Formula, Symmetry, Case, Functional, Remark, Result, experiment
Rh-Au-Ag compound Rh2AuAg, P2/m, at the lattice parameters of Pt2AuAg, PBEsol, -, density of states within about 0.2 eV of the Fermi level 1.480 states/eV per atom; mean Fermi velocity 2.984 10⁵ m/s; largest spin moment on one atom 0.009 μB, -
zinc nitride Zn2N, R-3m, -, optB88-vdW, -, density of states within about 0.2 eV of the Fermi level 0.294 states/eV per atom; mean Fermi velocity 6.561 10⁵ m/s, -
PtTe2, P-3m1, -, PW91, -, density of states within about 0.2 eV of the Fermi level 0.434 states/eV per atom, -
TiWCu2, Pmm2, -, AM05+SOC, -, density of states within about 0.2 eV of the Fermi level 0.800 states/eV per atom; mean Fermi velocity 3.624 10⁵ m/s, -
Ta-Ag-Al compound Ta6AgAl, Pm-3, -, PBE, -, density of states within about 0.2 eV of the Fermi level 1.351 states/eV per atom, -
CsCl-type AlCo, -, -, LDA, -, density of states within about 0.2 eV of the Fermi level 0.452 states/eV per atom; mean Fermi velocity 3.155 10⁵ m/s, -
cubic LaTiO3, Pm-3m, on the lattice of InTiO3, PBE, -, density of states within about 0.2 eV of the Fermi level 0.408 states/eV per atom, -
Co-Cd compound CoCd, P-6m2, -, PBE, -, density of states within about 0.2 eV of the Fermi level 1.230 states/eV per atom; mean Fermi velocity 2.480 10⁵ m/s; spin polarisation near the Fermi level -73.89 %; largest spin moment on one atom 1.578 μB, -
Nb-Ni compound NbNi3, Pm-3m, under 7.5 GPa pressure, PBE, -, density of states within about 0.2 eV of the Fermi level 1.559 states/eV per atom; mean Fermi velocity 1.628 10⁵ m/s; spin polarisation near the Fermi level 41.88 %; largest spin moment on one atom 0.347 μB, -
Fe-Pt-Pd compound Fe6PtPd, P4/mmm, -, PBEsol, -, density of states within about 0.2 eV of the Fermi level 1.136 states/eV per atom; spin polarisation near the Fermi level -51.60 %; largest spin moment on one atom 2.674 μB, -
MoTiCN, P3m1, uniaxial strain ε = +1% along [1-100], PBE, -, "density of states within about 0.2 eV of the Fermi level 0.372 states/eV per atom; energy relative to the unstrained cell 1.393 meV/atom; uniaxial stress, positive in tension 4.486 GPa", -
VPbN2F2, Pm, at the lattice parameters of HfVN2F2, LDA+U, -, density of states within about 0.2 eV of the Fermi level 0.383 states/eV per atom, -
sodium cobalt lead oxide Na2CoPbO4, C2/m, -, PBEsol, doubtful, density of states within about 0.2 eV of the Fermi level 0.481 states/eV per atom; spin polarisation near the Fermi level -94.00 %, -
TiAl3-type Pt3V, -, uniaxial strain ε = -2% along [110], optB88-vdW, -, density of states within about 0.2 eV of the Fermi level 0.858 states/eV per atom; mean Fermi velocity 3.370 10⁵ m/s; spin polarisation near the Fermi level 28.77 %; largest spin moment on one atom 0.629 μB, "unstrained Pt3V (phase not stated): ordered moment 1 μB (for V, 1.7 K, atomically ordered)"
strontium nitride Sr2N, R-3m, uniaxial strain ε = +0.8% along [0001], PBEsol, -, "density of states within about 0.2 eV of the Fermi level 0.317 states/eV per atom; mean Fermi velocity 4.707 10⁵ m/s; energy relative to the unstrained cell 0.228 meV/atom; uniaxial stress, positive in tension 0.349 GPa", -
beta-tin Si, I41/amd, +1% biaxial strain parallel to (001), PBEsol, -, "density of states within about 0.2 eV of the Fermi level 0.362 states/eV per atom; mean Fermi velocity 12.55 10⁵ m/s; energy relative to the unstrained cell 1.466 meV/atom; mean in-plane stress, positive in tension 1.681 GPa", -
lead germanide PbGe3, P3m1, -, revPBE+D3(BJ), -, density of states within about 0.2 eV of the Fermi level 0.159 states/eV per atom, -
Ta, Im-3m, -, RPBE, -, density of states within about 0.2 eV of the Fermi level 1.373 states/eV per atom; mean Fermi velocity 5.720 10⁵ m/s, -
Sr2HfRuO6, P4/mmm, -, PBE, -, density of states within about 0.2 eV of the Fermi level 0.264 states/eV per atom, -
tungsten rhenium selenide WReSe4, P-6m2, under 0.5 GPa pressure, PBE+D3(BJ), -, density of states within about 0.2 eV of the Fermi level 0.551 states/eV per atom; spin polarisation near the Fermi level 7.42 %; largest spin moment on one atom 0.245 μB, -
tantalum niobium carbide TaNbC2, Pmm2, at the lattice parameters of TaNbN2, LAK, -, density of states within about 0.2 eV of the Fermi level 0.707 states/eV per atom, -
Ta-Ti-W compound TaTiW2, Pmmm, -, PBEsol, -, density of states within about 0.2 eV of the Fermi level 1.217 states/eV per atom; mean Fermi velocity 4.526 10⁵ m/s, -
Cd3SeTe2, P-3m1, under 4.5 GPa pressure, WC, -, density of states within about 0.2 eV of the Fermi level 0.327 states/eV per atom, -
RuB2-type OsB2, -, under 8 GPa pressure, PBEsol, -, density of states within about 0.2 eV of the Fermi level 0.201 states/eV per atom, -